First-principles data

Within DFT-r2SCAN, Cs₄K₂Ni₂O₇ (No. 12) is found to have a site magnetic moment (max.) of 1.87 μ_B, a saturation magnetic polarisation Js of 0.00 T and an energy by which FM order is favored over the best competing order of -187.8 meV per magnetic atom.
Lu(OH)3 (Cc) was studied in DFT-r2SCAN, where its magnetization M equals 0.00 μ_B/atom.
Within DFT-PBE, Zr₂PdAu₃Zn₂ (No. 115) is found to have a B0 of 133 GPa.
LiPbGaF₆ (No. 163) was studied in PBE0, where its atomic volume equals 13.8 Å³ per atom.
Within DFT-r2SCAN, IrSi₃P₃ (No. 36) is found to have a mass density of 5.23 g/cm^3 and a cohesive energy of 4.95 eV/atom.
Lu4IrAu3 (Pm) (no spin) was studied in DFT-r2SCAN, where its B0 equals 106 GPa.
Cs₂MgBr₄ (No. 62) was studied in r²SCAN+rVV10, where its formation energy from the elements equals -1.93 eV/atom.
Within DFT-HSE06, RbGdTeS (No. 59) is found to have a calculated E_gap of 2.48 eV.